* IrCuGaAl in Cmme: r2SCAN electronic density of states at the Fermi level N(EF) 0.087 per eV per atom
* Nb2VRh5 in Pbam: r2SCAN electronic density of states at the Fermi level N(EF) 0.50 per eV per atom
* NiRhZnAl in F-43m: r2SCAN electronic density of states at the Fermi level N(EF) 0.45 per eV per atom
* CrAu6Al2 in Fmmm: r2SCAN electronic density of states at the Fermi level N(EF) 0.25 per eV per atom